HSE06 predicts that the Zn–W complex (Zn_Ga–W_In) in monoclinic Ga1 In1 O4 Zn1 (P2/m) (Ga and Zn ordered in rows, charge +1, spin 1/2, on the In site with 6 O at a mean 2.19 Å, about C1 symmetry, nucleus: W with 6 O at 1.87 to 2.07 Å, part of the defect and with the most spin) has a net spin on the atom (in its Voronoi cell) of 0.768 electrons, a net s spin on the atom (in its PAW sphere) of 0.059 electrons, a net p spin on the atom (in its PAW sphere) of 0.002 electrons, a net d spin on the atom (in its PAW sphere) of 0.744 electrons and a net f spin on the atom (in its PAW sphere) of 0.001 electrons. DD-PBE0 on HSE06 geometries gives the Nb–Al complex (Nb_Hf–Al_Hf) in m-HfO₂ (charge +1, spin 1/2, about C1 symmetry, nucleus: Nb with 7 O at 1.94 to 2.27 Å, part of the defect, 4.04 Å from the atom with the most spin) (remark: a lower, rearranged state exists) a net spin on the atom (in its Voronoi cell) of -0.001 electrons.